{"compound": "hexagonal N3Ta2V", "space_group": "P-6, hexagonal", "method": "DFT-PBEsol", "shear modulus (Hill average) [GPa]": 179.1, "Young's modulus (Hill average) [GPa]": 449.6, "elastic constant C11 [GPa]": 525.3, "elastic constant C12 [GPa]": 224.0, "elastic constant C13 [GPa]": 146.5, "elastic constant C33 [GPa]": 668.9}
{"compound": "Sc3AlN4", "space_group": "I4/mmm", "method": "DFT-PBEsol", "shear modulus (Hill average) [GPa]": 166.0, "Young's modulus (Hill average) [GPa]": 397.6, "elastic constant C11 [GPa]": 408.0, "elastic constant C12 [GPa]": 111.6, "elastic constant C13 [GPa]": 126.0}